Within PBEsol ΔSCF on r2SCAN geometries, B on Mg's site next to a vacancy of O in MgO (Fm-3m) (charge +1, atom: B with 2 O at 1.43 Å and 3 Mg at 2.37 to 2.45 Å, part of the defect) (remark: such values missed their lab check, which had only other elements) is found to have a core-level B 1s binding-energy shift (relative to B on Mg's site at charge +1) of -1.81 eV.
A H interstitial defect neighboring a B-for-Be substitution in wurtzite beryllia (charge 0, atom: B with 1 H at 1.14 Å and 3 O at 1.51 to 1.52 Å, part of the defect) was studied in HSE06 ΔSCF on r2SCAN geometries (remark: such values missed their lab check, which had only other elements), where its core-level B 1s binding-energy shift (relative to B on Be's site at charge +1) equals -2.35 eV.